Simulation summary

rev-vdW-DF2 run on Mo2O2Br3Cl5 (space group P1) finished: energy of mixing from MoOBr4 and MoOCl4 in the I4 structure = 2.783 meV/atom